Calculated properties

DFT (PBEsol) gives Be3Zn3Se5Te in P3m1 a c13 of 35.47 GPa, a c33 of 150.6 GPa, a c44 of 27.73 GPa, a Poisson's ratio from the Hill-averaged bulk and shear moduli of 0.281, a speed of sound (longitudinal, polycrystalline) of 4.715 km/s and a polycrystalline shear wave velocity of 2.600 km/s. MS-B86bl predicts that hexagonal Al6IrSi2 in P-62m has a formation energy per atom of -0.3 eV/atom.